monoclinic Ca2CuSi2 (#12) by DFT-r2SCAN → cell volume per atom 20.4 Å^3/atom
orthorhombic La5RhAu2N (#36) by DFT-r2SCAN → cell volume per atom 27.9 Å^3/atom
rhombohedral CsCo2PuBr8 (#148) by r2SCAN+U+rVV10 → cell volume per atom 32.5 Å^3/atom
hexagonal CrMnAs (#189) by DFT-r2SCAN → cell volume per atom 15.8 Å^3/atom